1. ZnMg2N2 (space group I4/mmm), at 12 GPa: LC-ωPBE theoretical VBM–CBM gap 5.99 eV
2. WTiCrN3 (space group P3m1): r2SCAN average volume per atom 9.3 Å^3/atom
3. ordered Ti0.5Zr0.5 (space group Pmma): r2SCAN (remark: doubtful: it relaxed to a cell whose proportions differ from the given one's by over 8%) average volume per atom 20.4 Å^3/atom
4. ordered Zn0.2Hg0.8Se (space group I-4m2): Stillinger-Weber (force field) average volume per atom 27.0 Å^3/atom